First-principles data

CuIn3 in No. 221 | PET-OMat-S (machine-learned potential) | heat of formation: 0.17 eV atom⁻¹
MoWZr2S8 in P3m1 | HSE06+D3(BJ) | heat of formation: -1.23 eV atom⁻¹
CuAgF2 in No. 51 | vdW-DF3-opt2 | heat of formation: -0.88 eV atom⁻¹
W2SnS6 in No. 156 | r²SCAN+D3(BJ) | heat of formation: -0.64 eV atom⁻¹
KBaTeF in No. 129 | DFT-HSE06 | heat of formation: -2.34 eV atom⁻¹
MoRuCoAl9 in R3 | DFT-PBEsol | heat of formation: -0.28 eV atom⁻¹
PdAu in R-3m | DFT (LDA) | heat of formation: -0.03 eV atom⁻¹
C10H8Cl2AuI2N2 in No. 2 | r²SCAN+D3(BJ)-ATM | heat of formation: -0.07 eV atom⁻¹
K2NaTiOF5 in No. 107 | SCAN (remark: doubtful: it includes the strain energy of another functional's geometry) | heat of formation: -3.33 eV atom⁻¹
LaRu3Ni2 in No. 191 | RPA@r²SCAN | heat of formation: 0.01 eV atom⁻¹
NaCa2AlSe4 in I-42m | WC (remark: doubtful: it includes the strain energy of another functional's geometry) | heat of formation: -1.37 eV atom⁻¹
SnSb4Te7 in P-3m1 | PET-MAD-S 1.6 (machine-learned potential) (remark: doubtful: it includes the strain energy of another functional's geometry) | heat of formation: -0.17 eV atom⁻¹ [observed: formation enthalpy -202.4 kJ/mol (298 K, EMF measurements)]
BeCu2F4 in No. 121 | DFT-PBEsol | heat of formation: -1.74 eV atom⁻¹
TiV3Mo8 in No. 115 | DFT-r2SCAN | heat of formation: 0.26 eV atom⁻¹
NbWGe in P4/nmm | DFT-r2SCAN | heat of formation: -0.16 eV atom⁻¹
CuPt in No. 51 | RPA@r²SCAN (remark: doubtful: it includes the strain energy of another functional's geometry) | heat of formation: -0.12 eV atom⁻¹
AgBiS in P1 | PET-OMat-S (machine-learned potential) | heat of formation: -0.04 eV atom⁻¹
Cd2SnGeP2Bi2 in C2 | DFT-PBEsol | heat of formation: 0.08 eV atom⁻¹
Ag2NiAu9 in C2/m | mBEEF (remark: doubtful: it includes the strain energy of another functional's geometry) | heat of formation: -0.01 eV atom⁻¹
tetragonal scheelite BiVO4 in I41/a | DFT-PBEsol | heat of formation: -1.97 eV atom⁻¹
Mg4Hf4Cu3AgZn4 in P-43m | optB88-vdW (remark: doubtful: it includes the strain energy of another functional's geometry) | heat of formation: -0.16 eV atom⁻¹
BaRh2O6 in No. 162 | DFT-PBEsol | heat of formation: -1.26 eV atom⁻¹
VPdS2 in No. 187 | RPA@r²SCAN | heat of formation: -0.84 eV atom⁻¹
Ag2Zn3In3 in No. 155 | PET-OMat-S (machine-learned potential) | heat of formation: 0.05 eV atom⁻¹
CaNiO2 in No. 123 | r²SCAN-L | heat of formation: -2.05 eV atom⁻¹
Ti3TaC3 in No. 63 | DFT-HSE06 | heat of formation: -0.90 eV atom⁻¹
Li4AuCu3 in No. 25 | MS0 (remark: doubtful: it includes the strain energy of another functional's geometry) | heat of formation: -0.13 eV atom⁻¹
Cs2NbCl4I2 in No. 139 | DFT (LDA) | heat of formation: -1.70 eV atom⁻¹
VCr5 in Cmmm | DFT-HSE06 (remark: doubtful: it includes the strain energy of another functional's geometry) | heat of formation: 0.80 eV atom⁻¹
CoPS in No. 14 | LAK (remark: doubtful: it includes the strain energy of another functional's geometry) | heat of formation: -0.46 eV atom⁻¹
Sn2GeTeSe3 in No. 1, 42% unlike-species pairs, P1 ordering | rVV10 (remark: doubtful: it includes the strain energy of another functional's geometry) | heat of formation: -0.24 eV atom⁻¹
rock-salt SiC | MS-B86bl | heat of formation: 0.48 eV atom⁻¹ [observed: SiC (phase not stated): formation enthalpy -65.3 kJ/mol (298 K)]